Calculated properties

According to vdW-DF-C09, Ti2MoRu intermetallic (Fm-3m) has a lowest optical phonon at the zone centre (negative if imaginary) of 188.2 cm⁻¹.
At the hybrid DFT (HSE06) level, indium gallium phosphide (InGa6P7) (R3m) ((0001) plane strained biaxially by +1%) shows a lattice constant a of 3.945 Å, a lattice constant c of 66.87 Å, a density of 4.145 g/cm³, a mean distance to the nearest neighbour of 2.378 Å, a shortest distance from In to its first shell of neighbours of 2.481 Å and a longest distance from In to its first shell of neighbours of 2.548 Å.
At the SOGGA level, tungsten zirconium oxide (WZrO4) (Imm2) (at the lattice parameters of WMoO4) shows a density of states within about 0.2 eV of the Fermi level of 0.261 states/eV per atom.
According to DFT-PBEsol, scandium indium gallium nitride (Sc4InGaN2) (P-6m2) (remark: without LO-TO splitting) has a top optical phonon of 469 cm-1.
At the DFT-PBEsol level, In2Al3PAs4 (I-4m2) (sheared by +1.2% between the [001] and [100] axes) (remark: doubtful) shows a mean electronic relative permittivity of 10.93 and a long-wavelength refractive index (mean over directions) of 3.306.
At the hybrid DFT (HSE06) level, rock-salt BaO (Fm-3m) (+2.4% uniaxial strain along [001]) shows a density of 5.952 g/cm³, a mean distance to the nearest neighbour of 2.748 Å, a shortest distance from O to its first shell of neighbours of 2.748 Å, a longest distance from O to its first shell of neighbours of 2.832 Å and a mean transverse strain of -0.638 %. When unstrained BaO (rock salt, Fm-3m) is measured, the density is 5.992 g/cm³ (298 K, X-ray density).
According to DFT (LDA), HfZrMoTe6 (P3m1) has a density of states within about 0.2 eV of the Fermi level of 0.404 states/eV per atom.
At the DFT (r2SCAN) level, A15 V3Au ((110) plane strained biaxially by +0.8%) (remark: without LO-TO splitting) shows a top optical phonon of 240 cm-1.